- hydroxylated monoclinic HfO2(001), with 7.6 bridging OH per nm², then modified (added HF: 0.9 per nm²), recoil ejection of F from the surface, individual trajectory of fluorine recoiling perpendicularly outward from 0.08 Å below the slab's highest atom, initial kinetic energy 8.409 eV, 1 F–Hf bond to the surface, 0 K, 1.06 nm² cell: r2SCAN molecular dynamics (remark: the fragment may still share charge with the slab where its flight was stopped) force on fluorine directed back towards the surface at 5.95 fs 2.55 eV/Å, force on fluorine directed back towards the surface at 12.42 fs 2.25 eV/Å, force on fluorine directed back towards the surface at 18.31 fs 1.78 eV/Å, force on fluorine directed back towards the surface at 25.99 fs 1.35 eV/Å, force on fluorine directed back towards the surface at 34.31 fs 0.92 eV/Å, force on fluorine directed back towards the surface at 41.67 fs 0.73 eV/Å